Calculated properties

Formula	Method	Remark	Result
P-3m1 Pr2O2S(0001) on Pnma TaVO5(010)	r2SCAN+rVV10 with HSE06 band edges	4f levels left out	valence-band offset (Pr2O2S minus TaVO5) 2.19 eV; conduction-band offset (Pr2O2S minus TaVO5) 2.57 eV
I41/a BaWO4(101) on R-3m Sb2Te3(0001)	r2SCAN+rVV10 with HSE06 band edges	-	valence-band offset (BaWO4 minus Sb2Te3) -2.37 eV; conduction-band offset (BaWO4 minus Sb2Te3) 3.64 eV